Calculated properties

| compound | space group | functional | remark | result |
|---|---|---|---|---|
| PtV2Te3 | Pmmn | r2SCAN+rVV10 | - | net spin moment 0.0 μB/atom |
| Nb4P3N | Imm2 | r2SCAN+rVV10 | - | net spin moment 0.0 μB/atom |
| Ti2W7Fe | #123 | DFT-r2SCAN | - | mass density 15.42 g/cc; atomization energy per atom 7.03 eV per atom; N(EF) 0.452 per eV per atom |
| La2CoN2 | #139 | DFT-r2SCAN | the magnetic order is undecided | net spin moment 0.0 μB/atom |